* Ru2CrSn (Fm-3m): HSE electron density of states mass 2.5 m_e, effective density of conduction states at 300 K 9.6e+19 per cm³, hole mass 0.41 m_e, hole density of states mass 0.40 m_e, effective density of valence states at 300 K 6.4e+18 per cm³
* Ba(BF4)F (Pmn21): r²SCAN electron density of states mass 0.60 m_e, effective density of conduction states at 300 K 1.2e+19 per cm³, distance to the next conduction band 0.53 eV, hole mass 18 m_e, hole density of states mass 27 m_e, effective density of valence states at 300 K 3.4e+21 per cm³
* TeSe2 (R-3m): r2SCAN+rVV10 electron density of states mass 0.099 m_e, effective density of conduction states at 300 K 7.8e+17 per cm³, distance to the next conduction band 0.92 eV, hole mass 0.60 m_e, hole density of states mass 2.4 m_e, effective density of valence states at 300 K 9.5e+19 per cm³
* Ca5NbN5 (Cm): r²SCAN electron density of states mass 0.68 m_e, effective density of conduction states at 300 K 1.4e+19 per cm³, distance to the next conduction band 1.18 eV, hole mass 4.4 m_e, hole density of states mass 4.3 m_e, effective density of valence states at 300 K 2.2e+20 per cm³